- amorphous InGaZnO4 (a-InGaZnO4), Zn atom (neighbours O at 1.86, 1.97 and 2.12 Å; H at 1.78 Å; nearest metal In at 3.02 Å; 1.78 Å from the defect) at an O vacancy holding one H (charge 0; as H on metal; the missing O was bonded to 1 In, 1 Ga and 2 Zn; nearest metals Ga at 2.0 Å, Zn at 2.2 Å, In at 2.3 Å, Zn at 2.4 Å and In at 3.5 Å): DFT-r2SCAN (remark: a learned potential made the glass; it may ionize in a larger cell; this form is never the stable one in HSE06) s-like net spin within the atom's PAW radius 0.003 electrons, p-orbital spin population in the atom's PAW sphere 0.006 electrons, d-projected spin population within the atomic PAW sphere 0.003 electrons